Simulation summary

Sc₃VO₆ in R3 by GGA-PBEsol → mean density of states in a window of roughly ±0.4 eV centred on EF 0.376 states/eV per atom, spin polarization near EF 99.90 %, largest on-site spin moment 1.694 μ_B, mixing enthalpy with respect to R-3c V₂O₃ and R-3c Sc₂O₃ 54.48 meV/atom